Computed values

Calculations on Tl-doped 4H-SiC (P6₃mc, 1.3×10²¹ cm⁻³, 2.78% of C sites substituted) (periodically repeated neutral dopants, h site coordinated by 4 Si, r2SCAN lattice constants of the pristine host, site symmetry 3m, no SOC) with TASK on r²SCAN geometries (remark: not checked against measurements; another form is close in energy, and other methods may prefer it) yield a theoretical centroid of the lowest majority-spin in-gap impurity band above the VBM of 1.28 eV, a theoretical bottom of the lowest-lying majority-spin impurity band within the bandgap, relative to the VBM of 1.12 eV, a theoretical upper band edge of the lowest majority-channel dopant band within the bandgap, referenced to the VBM of 1.36 eV, an electron filling of the lowest-lying majority-spin impurity band within the bandgap of 100 %, a Tl weight of the lowest majority-spin impurity band in the band gap of 33 % and a Tl-neighbor weight of the lowest impurity band in the majority-spin gap of 26 %. With LAK on r²SCAN geometries, we obtain for cubic SiC (3C, F-43m) with 3.12% of the carbon atoms replaced by zinc (1.5×10²¹ cm⁻³) (neutral dopants in a periodic supercell, undoped r2SCAN lattice parameters, without SOC) (remark: not checked against measurements; the valence band edge is ill-defined) a theoretical centroid of the lowest majority-spin in-gap impurity band above the VBM of 1.02 eV, a theoretical bottom of the lowest-lying majority-spin impurity band within the bandgap, relative to the VBM of 0.87 eV, a theoretical upper band edge of the lowest majority-channel dopant band within the bandgap, referenced to the VBM of 1.49 eV, an electron filling of the lowest-lying majority-spin impurity band within the bandgap of 100 %, a Zn weight of the lowest majority-spin impurity band in the band gap of 30 % and a Zn-neighbor weight of the lowest impurity band in the majority-spin gap of 29 %. With TASK on r²SCAN+rVV10 geometries, we obtain for Br-doped 2H-MoS2 (P63/mmc) with 1% of S sites substituted (3.7×10²⁰ cm⁻³) (3D bulk layered phase, charge-neutral ordered dopants, undoped r2SCAN+rVV10 cell, dopant site with only a mirror plane (m), no spin-orbit) (remark: not checked against measurements; another form is close in energy, and other methods may prefer it) a theoretical centroid of the lowest majority-spin in-gap impurity band above the VBM of 0.83 eV, a theoretical bottom of the lowest-lying majority-spin impurity band within the bandgap, relative to the VBM of 0.80 eV, a theoretical upper band edge of the lowest majority-channel dopant band within the bandgap, referenced to the VBM of 0.85 eV, an electron filling of the lowest-lying majority-spin impurity band within the bandgap of 100 %, a Br weight of the lowest majority-spin impurity band in the band gap of 10 % and a Br-neighbor weight of the lowest impurity band in the majority-spin gap of 61 %. With TASK on r²SCAN geometries, we obtain for 3C-SiC (F-43m) with O on 3.12% of the Si sites (1.5×10²¹ cm⁻³) (periodic array of neutral dopants, at the undoped r2SCAN lattice, site symmetry mm2, no spin-orbit coupling) (remark: not checked against measurements) a theoretical centroid of the lowest majority-spin in-gap impurity band above the VBM of 0.09 eV, a theoretical bottom of the lowest-lying majority-spin impurity band within the bandgap, relative to the VBM of -0.12 eV, a theoretical upper band edge of the lowest majority-channel dopant band within the bandgap, referenced to the VBM of 0.21 eV, an electron filling of the lowest-lying majority-spin impurity band within the bandgap of 100 %, an O weight of the lowest majority-spin impurity band in the band gap of 15 % and an O-neighbor weight of the lowest impurity band in the majority-spin gap of 39 %. With LAK on r²SCAN geometries, we obtain for orthorhombic Pmc2₁ MgZnO2 with Mo at 2.6×10²¹ cm⁻³ on 12.5% of Mg sites (ordered alloy, periodic array of neutral dopants, at the undoped r2SCAN lattice, site symmetry 1, no spin-orbit coupling) (remark: not checked against measurements; the host is distorted throughout the cell; another form is close in energy, and other methods may prefer it) a theoretical centroid of the lowest majority-spin in-gap impurity band above the VBM of 1.67 eV, a theoretical bottom of the lowest-lying majority-spin impurity band within the bandgap, relative to the VBM of 1.65 eV, a theoretical upper band edge of the lowest majority-channel dopant band within the bandgap, referenced to the VBM of 1.69 eV, an electron filling of the lowest-lying majority-spin impurity band within the bandgap of 100 %, a Mo weight of the lowest majority-spin impurity band in the band gap of 75 % and a Mo-neighbor weight of the lowest impurity band in the majority-spin gap of 17 %. With DFT (r2SCAN), we obtain for hexagonal AlN (P63mc) with C substituting for 2.78% of the Al atoms (1.3×10²¹ cm⁻³) (dopants neutral and periodically arranged, cell fixed at undoped r2SCAN, Wyckoff site symmetry m, no SOC) (remark: not checked against measurements) a theoretical centroid of the lowest majority-spin in-gap impurity band above the VBM of 0.87 eV, a theoretical bottom of the lowest-lying majority-spin impurity band within the bandgap, relative to the VBM of 0.76 eV, a theoretical upper band edge of the lowest majority-channel dopant band within the bandgap, referenced to the VBM of 0.94 eV, an electron filling of the lowest-lying majority-spin impurity band within the bandgap of 100 %, a C weight of the lowest majority-spin impurity band in the band gap of 1 % and a C-neighbor weight of the lowest impurity band in the majority-spin gap of 69 %. Calculations on orthorhombic Pmc2₁ MgZnO2 with Sb at 2.6×10²¹ cm⁻³ on 12.5% of Zn sites (chemically ordered alloy, neutral supercell dopants, host r2SCAN lattice constants, m site symmetry, SOC neglected) with LAK on r²SCAN geometries (remark: not checked against measurements; the host is distorted throughout the cell; another form is close in energy, and other methods may prefer it) yield a theoretical centroid of the lowest majority-spin in-gap impurity band above the VBM of 1.00 eV, a theoretical bottom of the lowest-lying majority-spin impurity band within the bandgap, relative to the VBM of 0.67 eV, a theoretical upper band edge of the lowest majority-channel dopant band within the bandgap, referenced to the VBM of 1.09 eV, an electron filling of the lowest-lying majority-spin impurity band within the bandgap of 100 %, a Sb weight of the lowest majority-spin impurity band in the band gap of 24 % and a Sb-neighbor weight of the lowest impurity band in the majority-spin gap of 60 %.